Crystal, Space group, Case, Theory, Remark, Result
InAl3As3Sb, Cm, -, PBEsol, -, volume 25.5 Å³ per atom
MoPt2(001) slab, Immm, slab thickness = 16.5 Å, r²SCAN, -, work function 5.48 eV
Ni8AgCu4Sn3, Pmmm, "In_Sn defect (site 1 of 2), 1-in-6 replacement", HSE06, -, density of states within about 0.4 eV of the Fermi level 0.276 states/eV per atom
Ti2TaNb3, P-1, -, r²SCAN, -, volume 17.7 Å³ per atom
Ca2PtPd3Si4, P-4m2, "neutral Pt_Si defect (site 1 of 3), supercell size: 40 atoms, reference: pure elements", PBEsol, -, defect formation energy 0.42 eV
RbKAuSb, P21/m, "neutral Vac_K defect, supercell size: 32 atoms, reference: pure elements", HSE06, doubtful: it includes the strain energy of another functional's geometry, defect formation energy 1.66 eV
NbRhCo2, P4/mmm, "Fe_Rh defect, 1-in-8 replacement", r²SCAN+rVV10, "doubtful: the cells may differ in a second way, such as a distortion that only some of them made, so their differences needn't come from the stated change", density of states within about 0.4 eV of the Fermi level 0.677 states/eV per atom
Hf2PtAl2, P4/mbm, "Zn_Al defect, 1-in-16 replacement", MACE-MPA-0 (machine-learned potential), -, substitution energy 0.27 eV